With HSE06, we obtain for La2FeGaO6 [R32] a calculated band gap of 4.0 eV.
Calculations on Li$_{2}$Ca$_{2}$Mg$_{2}$Sn$_{2}$Te$_{7}$ [R$\bar{3}$m, no. 166] with HSE06 yield a calculated band gap of 1.0 eV.
Calculations on Li$_{3}$La$_{5}$Bi$_{3}$FeV$_{4}$O$_{24}$ [P1, no. 1] with HSE06 yield a calculated band gap of 2.5 eV.
With r2SCAN, we obtain for CsNa$_{4}$LiLu$_{8}$Y$_{2}$O$_{18}$ [C2/m, no. 12] a calculated band gap of 4.6 eV.